Simulation summary

[r2SCAN] tetragonal BaMn2As2 in #139: vibrational free energy F_vib at T = 50 K = 26 meV atom⁻¹, vibrational free energy F_vib at T = 100 K = 21 meV atom⁻¹, vibrational free energy F_vib at T = 200 K = -2 meV atom⁻¹, vibrational free energy F_vib at T = 298 K = -36 meV atom⁻¹, vibrational free energy F_vib at T = 600 K = -184 meV atom⁻¹, vibrational free energy F_vib at T = 1000 K = -439 meV atom⁻¹